First-principles data

AgMg2InSe4 in Cm, electrons | HSE06 + spin-orbit coupling | Seebeck coefficient at 300 K (doping 1e+18 per cm³): -266 μV/K | Seebeck coefficient at 300 K (doping 1e+19 per cm³): -102 μV/K | Seebeck coefficient at 300 K (doping 1e+20 per cm³): -28 μV/K
Cd₃ZnTe₄ in I4̄2m, electron carriers | HSE06 + spin-orbit coupling | Seebeck coefficient at 300 K (doping 1e+18 per cm³): -210 μV/K | Seebeck coefficient at 300 K (doping 1e+19 per cm³): -69 μV/K
HoSeF in Pnma, at 600 K | r2SCAN | lattice thermal conductivity within one 100 nm grain (a): 1.2 W/(m K) | lattice thermal conductivity within one 100 nm grain (b): 2.6 W/(m K) | lattice thermal conductivity within one 100 nm grain (c): 1.4 W/(m K)
ScVO₄ (scandium vanadate) in Cmcm | r2SCAN | electron Frohlich coupling: 2.58 | electron polaron binding: 206 meV | electron polaron mass: 2.1 m_e | mean longitudinal polar phonon: 77 meV
RbDy2CuSe4 in Cmcm, at 300 K | r2SCAN+rVV10 | lattice thermal conductivity (a): 3.2 W/(m K) | lattice thermal conductivity (b): 1.7 W/(m K) | lattice thermal conductivity (c): 1.7 W/(m K)
Tl₂O (thallium(I) oxide) in R3̄m, hole-type charge carriers | HSE06 + spin-orbit coupling | Seebeck coefficient at 600 K (doping 1e+18 per cm³): 666 μV/K | Seebeck coefficient at 600 K (doping 1e+19 per cm³): 470 μV/K | Seebeck coefficient at 600 K (doping 1e+20 per cm³): 275 μV/K | Seebeck coefficient at 600 K (doping 1e+21 per cm³): 112 μV/K
BaAg₂SiSe₄ in I222 | r2SCAN+rVV10 | highest phonon frequency: 429 cm-1 | highest longitudinal phonon frequency at gamma: 429 cm-1 | mean phonon frequency: 143 cm-1 | Debye temperature of the mean phonon frequency: 275 K | widest phonon gap: 173 cm-1 | zero point energy: 26.6 meV/atom
Be₂SnSiP₄ in I4̄ | r2SCAN | largest longitudinal e: 0.10 C/m² | largest longitudinal d: 0.7 pC/N | largest shear d: 1.2 pC/N | size of hydrostatic d: 0.0 pC/N | largest longitudinal g: 6.8 mV m/N | largest thickness coupling k2: 0.1 %
TiGeTe₆ in C2/m, hole-type charge carriers | r2SCAN + spin-orbit coupling (remark: The undoped crystal's own electrons and holes change the coefficient by 10 μV/K or more up to 10¹⁹ per cm³ at 600 K and up to 10²⁰ at 900 K, and the second set's often at heavier doping and lower temperature too. Those values, of which some even have their sign reversed, hang on the gap, and on giving electrons and holes the same relaxation time. r2SCAN usually makes a gap too narrow. HSE06 gives these bands a gap of 0.48 eV) | Seebeck coefficient at 600 K (doping 1e+18 per cm³): 10 μV/K | Seebeck coefficient at 600 K (doping 1e+19 per cm³): 276 μV/K | Seebeck coefficient at 600 K (doping 1e+20 per cm³): 202 μV/K | Seebeck coefficient at 600 K (doping 1e+21 per cm³): 34 μV/K
BaAlBO₄ in Cm | r2SCAN | refractive indices for light polarised (at θ = 43° from z and φ = 180° from x): 1.673 | refractive indices for light polarised (at θ = 47° from z and φ = 0° from x): 1.697 | refractive indices for light polarised (along b): 1.699
chalcopyrite CuBSe₂ | r2SCAN + spin-orbit coupling | undoped conductivity over relaxation time (a, 900 K): 0.00016 ×10¹⁸ per Ω m s | undoped conductivity over relaxation time (c, 900 K): 0.00013 ×10¹⁸ per Ω m s
ScNiC₂ in P4/nmm | r2SCAN | phonon energy below which half of the resistivity at 77 K lies: 17 meV
Sr₄SeS₃ in P4/mmm, electron carriers | r2SCAN + spin-orbit coupling | highest power factor over relaxation time (300 K): 10 ×10¹⁰ W/(m K² s) | highest power factor over relaxation time (600 K): 29 ×10¹⁰ W/(m K² s) | highest power factor over relaxation time (900 K): 50 ×10¹⁰ W/(m K² s)
SrBe₂N₂ in I4/mcm | r2SCAN | electron Frohlich coupling: 1.33 | electron polaron binding: 86 meV | electron polaron mass: 0.55 m_e | hole Frohlich coupling: 3.90 | hole polaron binding: 247 meV | hole polaron mass: 8.5 m_e
La₂Zr₂O₅Se₂ in I4/mmm, electron carriers | r2SCAN + spin-orbit coupling | Seebeck coefficient at 900 K (doping 1e+18 per cm³): -686 μV/K | Seebeck coefficient at 900 K (doping 1e+19 per cm³): -488 μV/K | Seebeck coefficient at 900 K (doping 1e+20 per cm³): -290 μV/K | Seebeck coefficient at 900 K (doping 1e+21 per cm³): -99 μV/K
HgZnTe₂ in Pmn2₁ | HSE06 + spin-orbit coupling | undoped conductivity over relaxation time (a, 600 K): 0.0031 ×10¹⁸ per Ω m s | undoped conductivity over relaxation time (a, 900 K): 0.055 ×10¹⁸ per Ω m s | undoped conductivity over relaxation time (b, 600 K): 0.0028 ×10¹⁸ per Ω m s | undoped conductivity over relaxation time (b, 900 K): 0.050 ×10¹⁸ per Ω m s | undoped conductivity over relaxation time (c, 600 K): 0.0027 ×10¹⁸ per Ω m s | undoped conductivity over relaxation time (c, 900 K): 0.048 ×10¹⁸ per Ω m s
Mg4P6N12Se in I-43m | r2SCAN | mean on site force constant (Mg): 154 N/m | mean on site force constant (P): 791 N/m | mean on site force constant (N): 461 N/m | mean on site force constant (Se): 119 N/m
Ag3CrO4Cl in P4/nmm, holes | HSE06 + spin-orbit coupling | highest power factor over relaxation time (300 K): 22 ×10¹⁰ W/(m K² s) | highest power factor over relaxation time (600 K): 40 ×10¹⁰ W/(m K² s) | highest power factor over relaxation time (900 K): 53 ×10¹⁰ W/(m K² s)
ZnSn(BO₃)₂ in R3̄ | r2SCAN | rms displacement along one axis at 0 K (Zn): 0.042 Å | rms displacement along one axis at 0 K (Sn): 0.030 Å | rms displacement along one axis at 0 K (B): 0.050 Å | rms displacement along one axis at 0 K (O): 0.052 Å
AgCd2GaSe4 in I-42m | r2SCAN+rVV10 | rms displacement at 298 K (Se, c): 0.132 Å | rms displacement at 298 K (Se, perpendicular to c): 0.125 Å
CaCoP₂O₇ in P1̄, calculated at 300 K | r2SCAN+U | lattice thermal conductivity: 2.0 W/(m K) | isotopically pure lattice thermal conductivity: 2.0 W/(m K) | lattice thermal conductivity in 100 nm grains: 1.8 W/(m K) | lattice thermal diffusivity: 0.83 mm²/s | isochoric heat capacity: 2.40 MJ/(m³ K) | heat capacity weighted anharmonic linewidth percent of frequency: 3.5
PbZrS₃ in Pnma | r2SCAN + spin-orbit coupling | undoped carriers of each sign (900 K): 1.8e+16 per cm³
SrYAl3O7 in Cmm2, holes | HSE06 + spin-orbit coupling (remark: The holes are so heavy that they may hop rather than move in bands, which the calculation assumes) | Seebeck coefficient at 900 K (doping 1e+18 per cm³): 828 μV/K | Seebeck coefficient at 900 K (doping 1e+19 per cm³): 630 μV/K | Seebeck coefficient at 900 K (doping 1e+20 per cm³): 432 μV/K | Seebeck coefficient at 900 K (doping 1e+21 per cm³): 238 μV/K
NaSrFeF₆ in P2₁2₁2₁, calculated at 300 K | r2SCAN+U | median free path (heat carriers): 2.7 nm | median speed (heat carriers): 1.7 km/s | median lifetime (heat carriers): 1.6 ps
YVSe₄ in P1̄, calculated at 600 K | r2SCAN+rVV10 | lattice thermal conductivity within one 100 nm grain (a): 0.94 W/(m K) | lattice thermal conductivity within one 100 nm grain (b): 0.72 W/(m K) | lattice thermal conductivity within one 100 nm grain (c): 0.31 W/(m K)
N2H9InP2O8 in Fdd2, holes | HSE06 + spin-orbit coupling (remark: The holes are so heavy that they may hop rather than move in bands, which the calculation assumes) | Seebeck coefficient at 900 K (doping 1e+18 per cm³): 844 μV/K | Seebeck coefficient at 900 K (doping 1e+19 per cm³): 646 μV/K | Seebeck coefficient at 900 K (doping 1e+20 per cm³): 447 μV/K | Seebeck coefficient at 900 K (doping 1e+21 per cm³): 248 μV/K
Sr₆MnN₅ in P6₃/mcm, calculated at 600 K | r2SCAN | frequency below which heat is carried (50%): 46 cm-1 | frequency below which heat is carried (90%): 146 cm-1
ZnBe2Se3 in Cc | r2SCAN | largest longitudinal e: 0.18 C/m² | largest longitudinal d: 1.6 pC/N | largest shear d: 2.6 pC/N | size of hydrostatic d: 0.1 pC/N | largest longitudinal g: 21.2 mV m/N | largest thickness coupling k2: 0.3 %
LaCu₇O₁₂ in Im3̄ | r2SCAN | mean linear thermal expansion at 300 K: 7.9 ppm/K | mean linear thermal expansion from 300 to 1000 K: 9.7 ppm/K | fully quasi harmonic thermal expansion at 300 K: 8.2 ppm/K | mean Gruneisen parameter at 300 K: 1.43 | thermal pressure at 300 K: 4.6 MPa/K | zero point swelling: 0.86 % of volume
GaGeTe in R-3m, electrons | r2SCAN + spin-orbit coupling (remark: The undoped crystal's own electrons and holes change the coefficient by 10 μV/K or more up to 10¹⁸ per cm³ at 600 K and up to 10¹⁹ at 900 K, and the second set's often at heavier doping and lower temperature too. Those values hang on the gap, and on giving electrons and holes the same relaxation time. r2SCAN usually makes a gap too narrow. HSE06 gives these bands a gap of 0.80 eV) | highest power factor over relaxation time (300 K): 16 ×10¹⁰ W/(m K² s) | highest power factor over relaxation time (600 K): 41 ×10¹⁰ W/(m K² s) | highest power factor over relaxation time (900 K): 64 ×10¹⁰ W/(m K² s)
Rb2UF6 in Cmcm | r2SCAN+U | nearest neighbours (U–F): 2.20 Å | nearest neighbours (Rb–F): 2.88 Å
CuGaTeSe in Cc | r2SCAN + spin-orbit coupling (remark: The undoped crystal's own electrons and holes change the coefficient by 10 μV/K or more up to 10¹⁹ per cm³ at 900 K, and the second set's often at heavier doping and lower temperature too. Those values hang on the gap, and on giving electrons and holes the same relaxation time. r2SCAN usually makes a gap too narrow. HSE06 gives these bands a gap of 1.26 eV) | undoped Seebeck coefficient (best conducting, 300 K): -733 μV/K | undoped Seebeck coefficient (best conducting, 600 K): -405 μV/K | undoped Seebeck coefficient (best conducting, 900 K): -279 μV/K | undoped Seebeck coefficient (second, 300 K): -674 μV/K | undoped Seebeck coefficient (second, 600 K): -383 μV/K | undoped Seebeck coefficient (second, 900 K): -262 μV/K